Simulation summary

hydroxylated (101) face of α-cristobalite SiO2 with 4.9 OH nm⁻² present as single silanols, band of the antisymmetric C-H stretch of CH3 bonded to N (the higher in wavenumber of 2 such; 5 modes per cell) at the reacting site after the step O-SiMe3* + Sn(NMe2)4 → O-Sn(NMe2)3* + SiMe3(NMe2) (earlier: SiMe3(NMe2) binds at O-H and loses NMe2 as HNMe2), slab model with a cell area of 1.6 nm² by rev-vdW-DF2 (remark: such values missed their lab check in r2SCAN+rVV10; the product may have lower forms) => intensity-weighted average harmonic wavenumber 3022 cm-1
Ru(0001) with its terrace covered by 4.0 I per nm², etch step *RuI + *I → RuI2(g) (the Ru is an adatom, and takes I from the terrace), in-plane supercell area: 1.01 nm2 by r2SCAN+rVV10 => interatomic Ru-I distance in the activated complex (bond made by the reaction) 3.09 Å, length of the shortest of 3 scissile Ru-I bonds in the transition-state geometry 2.71 Å, length of the longest of 3 scissile Ru-I bonds in the transition-state geometry 3.49 Å, lower bound on the imaginary-mode wavenumber of the transition state 41 cm-1